Calculations on polar orthorhombic (Pca21) Hf0.5Zr0.5O2 with Al on 3.12% of the cation sites and P on 3.12% of the cation sites (stress-free, one quasi-random Hf15Zr15AlPO64 cell) with r²SCAN+rVV10 (remark: not checked against measurements) yield a lattice parameter a of 5.276 Å, a lattice parameter b of 5.038 Å and a unit-cell parameter c of 5.055 Å.

With LDA, we obtain for Ga_Mg + V_Mg co-doped rocksalt MgO (4 and 2 per 16 f.u.) (lowest-energy config. found, stress = 0, SG C2/m, pseudocubic a ≤ b ≤ c) (remark: not checked against measurements) a lattice parameter a of 4.145 Å, a b of 4.154 Å, a c-axis length of 4.170 Å, a V/Z of 17.95 Å^3 and a maximum absolute deviation of the lattice angles α, β, γ from 90° of 0.1 deg.

With r2SCAN, we obtain for polar o-ZrO2 co-doped with cation-site V (6.25%) and anion-site N (3.12%) (cell and ions relaxed to zero stress, single Zr30V2O62N2 SQS cell) (remark: not checked against measurements) a lattice parameter a of 5.308 Å, a lattice parameter b of 5.055 Å and a unit-cell parameter c of 5.088 Å.

With r²SCAN+rVV10, we obtain for Sr5Ti4O13:K,Ta (RP structure, 1 K_Sr and 1 Ta_Ti per 2 f.u.) (lowest-energy arrangement found, stress-free, space group C2, axes of the ideal Ruddlesden-Popper cell with a ≤ b) (remark: not checked against measurements) a lattice parameter a of 3.892 Å, a b of 3.893 Å, a c-axis length of 36.350 Å, a V/Z of 275.37 Å^3 and an average cation–anion–cation bond angle between linked octahedra of 172.3 deg.

With HSE06, we obtain for HfO2:(Al,P) in the polar Pca2₁ phase, on 3.12% and 3.12% of cation sites respectively (cell and ions relaxed to zero stress, single Hf30AlPO64 SQS cell) (remark: not checked against measurements; a more distorted form of the stress-free polar phase is lower) a lattice parameter a of 5.267 Å, a lattice parameter b of 5.027 Å and a unit-cell parameter c of 5.059 Å.

Calculations on 16-formula-unit rock-salt MgO supercell with 2 Al_Mg and 2 Li_Mg (lowest-energy config. found, stress = 0, SG P4/mmm, pseudocubic a ≤ b ≤ c) with LDA (remark: not checked against measurements) yield a lattice parameter a of 4.095 Å, a b of 4.135 Å, a c-axis length of 4.135 Å and a V/Z of 17.51 Å^3.

Calculations on TiO2 in the rutile structure with Al on 2 of the Ti sites and 1 O site left vacant in 8 formula units ((101) film with 50% of its lattice mismatch to SnO2 taken up as strain, most stable arrangement identified, space group P1, axes as in ideal rutile) with PBEsol (remark: not checked against measurements; the film keeps a shear from its dopants' order) yield a lattice parameter a of 4.640 Å, a b of 4.659 Å and a c-axis length of 2.929 Å.

With PBEsol, we obtain for a (101)-oriented TiO2/SiO2 superlattice in the rutile structure (bilayer period of 3 + 1 cation planes, zero-stress P21/c phase, directions indexed as in ideal rutile) (remark: not checked against measurements) a lattice parameter a of 4.480 Å, a b of 4.487 Å, a c-axis length of 2.896 Å, a V/Z of 29.10 Å^3 and a maximum absolute deviation of the lattice angles α, β, γ from 90° of 0.4 deg.

Calculations on tungsten disulfide (WS2) in P63/mmc (2H structure) with r²SCAN+rVV10 yield a lattice parameter a of 3.170 Å and a c-axis length of 12.481 Å.

Calculations on In-Gd co-doped h-BN-like AlN (8.33% In, 8.33% Gd of cation sites), constrained to be planar (cell and ions relaxed to zero stress, single Al40In4Gd4N48 SQS cell) with LDA (remark: not checked against measurements) yield a lattice parameter a of 3.368 Å and a unit-cell parameter c of 4.311 Å.

Calculations on Li-Sc codoped zincblende ZnO with 8.33% and 8.33% of the cations replaced, respectively (cell and ions relaxed to zero stress, single Zn40Li4Sc4O48 SQS cell) with r²SCAN+rVV10 (remark: not checked against measurements) yield a lattice parameter a of 4.548 Å.

With LDA, we obtain for rock salt AlN with Ga on 4.17% of the cation sites and La on 4.17% of the cation sites (stress-free, one quasi-random Al44Ga2La2N48 cell) (remark: not checked against measurements) a lattice parameter a of 4.098 Å.

With r²SCAN+rVV10, we obtain for anatase TiO2 with 1 Ga for Ti and 1 Sb for Ti in 16 formula units (lowest arrangement found, stress-free, space group Pm, the ideal anatase cell's axes a ≤ b) (remark: not checked against measurements) a lattice parameter a of 3.779 Å, a b of 3.789 Å, a c-axis length of 9.574 Å and a V/Z of 34.27 Å^3.

With r²SCAN+rVV10, we obtain for a perovskite (SrZrO3)_8 cell with N occupying 1 and F occupying 1 of the O positions (zero-stress geometry in P1, lowest-energy atomic arrangement found, axes chosen so that apc ≤ bpc ≤ cpc) (remark: not checked against measurements) a lattice parameter a of 4.091 Å, a b of 4.097 Å, a c-axis length of 4.137 Å, a V/Z of 69.33 Å^3, an average cation–anion–cation bond angle between linked octahedra of 155.3 deg and a maximum absolute deviation of the lattice angles α, β, γ from 90° of 0.4 deg.

With PBEsol, we obtain for Mg-Ti co-doped h-BN-like AlN (16.7% Mg, 16.7% Ti of cation sites), constrained to be planar (wz (0001) in-plane lattice, ε∥ = 0%, 1 SQS, Al32Mg8Ti8N48) (remark: not checked against measurements) a lattice parameter a of 3.193 Å and a unit-cell parameter c of 4.398 Å.

With r²SCAN+rVV10, we obtain for Li/Ga co-doped rocksalt ZnO with 25% Li and 25% Ga on the cation sites (cell and ions relaxed to zero stress, single Zn24Li12Ga12O48 SQS cell) (remark: not checked against measurements) a lattice parameter a of 4.193 Å.

With r²SCAN+rVV10, we obtain for a (101) superlattice of rutile TiO2 and GeO2 (3 and 1 cation planes in turn, stress-free, space group P21/c, the ideal rutile cell's axes) (remark: not checked against measurements) a lattice parameter a of 4.536 Å, a b of 4.533 Å, a c-axis length of 2.945 Å, a V/Z of 30.28 Å^3 and a maximum absolute deviation of the lattice angles α, β, γ from 90° of 0.1 deg.

Calculations on Zn-Mo co-doped wurtzite GaN with 37.5% Zn and 12.5% Mo on the cation sites (cell and ions relaxed to zero stress, single Ga24Zn18Mo6N48 SQS cell) with LDA (remark: not checked against measurements) yield a lattice parameter a of 3.197 Å and a unit-cell parameter c of 5.191 Å.

With PBEsol, we obtain for perovskite-type BaTiO3 in which lanthanum replaces 4 of the barium atoms and gallium replaces 4 of the titanium atoms in 8 formula units (stress-free SQS, single configuration, sp. gr. Cc, pseudocubic c ≥ b ≥ a) (remark: not checked against measurements) a lattice parameter a of 3.916 Å, a b of 3.916 Å, a c-axis length of 3.951 Å, a V/Z of 60.60 Å^3, an average cation–anion–cation bond angle between linked octahedra of 169.1 deg and a maximum absolute deviation of the lattice angles α, β, γ from 90° of 0.2 deg.

With r2SCAN, we obtain for layered hexagonal (held flat) Al0.67Sc0.33N with Zn on 8.33% of the cation sites and Ti on 8.33% of the cation sites (stress-free, one quasi-random Al24Sc16Ti4Zn4N48 cell) (remark: not checked against measurements) a lattice parameter a of 3.459 Å and a unit-cell parameter c of 4.338 Å.

Calculations on rock salt Al0.75Sc0.25N with Zn on 4.17% of the cation sites and Zr on 4.17% of the cation sites (stress-free, one quasi-random Al32Sc12Zr2Zn2N48 cell) with PBEsol (remark: not checked against measurements) yield a lattice parameter a of 4.211 Å.

Calculations on Zn-Sn codoped zincblende GaN with 8.33% and 8.33% of the cations replaced, respectively (cell and ions relaxed to zero stress, single Ga40Zn4Sn4N48 SQS cell) with r²SCAN+rVV10 (remark: not checked against measurements) yield a lattice parameter a of 4.533 Å.

Calculations on the anatase polymorph of TiO2 doped substitutionally with 1 Y (for Ti) and interstitially with 1 Li per 16 formula units (most stable arrangement identified, P1 cell fully relaxed at 0 GPa, ideal anatase axis convention with a ≤ b) with PBEsol (remark: not checked against measurements) yield a lattice parameter a of 3.808 Å, a b of 3.825 Å, a c-axis length of 9.619 Å, a V/Z of 35.03 Å^3 and a maximum absolute deviation of the lattice angles α, β, γ from 90° of 0.1 deg.

With PBEsol, we obtain for a perovskite-type BaTiO3/BaZrO3 superlattice with (001) interfaces (3/1 superlattice, fully relaxed, space group Pmc2₁, pseudocubic axes with a ≤ b) (remark: not checked against measurements) a lattice parameter a of 4.081 Å, a b of 4.081 Å, a c-axis length of 3.989 Å, a V/Z of 66.44 Å^3, an average cation–anion–cation bond angle between linked octahedra of 170.4 deg and a maximum absolute deviation of the lattice angles α, β, γ from 90° of 0.3 deg.